DFT results

## strontium lanthanum iron oxide Sr2LaFe3O9 (P-3m1)
hybrid DFT (HSE06) results
ΔHf: -2.27 eV/atom

## aluminum tungsten nitride AlWN3 (P21/m)
hybrid DFT (HSE06) results
me*: 0.63 mₑ

## potassium cadmium lead oxide K2CdPbO4 (P2/m)
hybrid DFT (HSE06) results
remark: without LO-TO splitting
maximum zone-center phonon frequency (no LO-TO splitting): 498 cm^-1

## Au5Pb intermetallic (R32)
AM05 results
cell volume per atom: 18.4 Å³/atom

## Ga2SbTe2Se2 (Cm)
DFT (r2SCAN) results
mass density: 5.304 g/cm³
average nearest-neighbor distance ⟨dNN⟩: 2.565 angstrom
cell parameter a: 11.33 angstrom
unit cell dimension b: 6.559 angstrom
cell parameter along the c axis: 8.019 angstrom
β (conventional cell): 134.9 °

## strontium disulfide (Immm)
hybrid DFT (HSE06) results
cell volume per atom: 26.7 Å³/atom

## BaOPoZn (P63mc)
DFT (PBEsol) results
calculated minimum direct band gap: 1.006 eV

## BaCaAg2Sn2 intermetallic (Imm2)
DFT (PBEsol) results
cell volume per atom: 26.4 Å³/atom